Crystal, System, Functional, Remark, Result
gas-phase dissociative electron attachment e⁻ + VH(NHMe)3 → V(NHMe)3⁻ + H, -, ωB97M-V//ωB97X-D3(BJ), not checked against measurements, thermochemical threshold energy at 0 K 1.89 eV
Q³ α-cristobalite SiO2(101) surface (4.9 SiOH nm⁻²), "band of the antisymmetric C-H stretch of CH3 bonded to two Al (the lower in wavenumber of 2 such; one mode per cell) at the reacting site after the step O-SiMe3* + Al2Me6 → O-Al2Me5* + SiMe4 (earlier: SiMe3(NMe2) binds at O-H and loses NMe2 as HNMe2), 1.6 nm² cell", rev-vdW-DF2, the product may have lower forms, mean length of the stretching bonds 1.104 Å